With r2SCAN+rVV10, we obtain for germanium(II) sulfide (GeS) in R-3m a magnetic moment of 0.0 μ_B/atom. With PBEsol, we obtain for In7Si2O8 in Fm-3m a magnetic moment of 0.0 μ_B/atom. With PBEsol, we obtain for CaZn in Pm-3m a magnetic moment of 0.0 μ_B/atom. With r2SCAN+U, we obtain for Ba4Sr4PbFe4Hf2O16Br6 in P2/m a magnetic moment of 0.0 μ_B/atom. With HSE06, we obtain for Cs2I4O11 in P21 a magnetic moment of 0.0 μ_B/atom. Calculations on W2Mo5Tc4RuAl2 in P4/mmm with PBEsol yield a magnetic moment of 0.0 μ_B/atom. Calculations on RuMo2Te4 in P-1 with r2SCAN+rVV10 yield a magnetic moment of 0.0 μ_B/atom. With r2SCAN+U, we obtain for CsBaCuO2 in Pnma a magnetic moment of 0.0 μ_B/atom.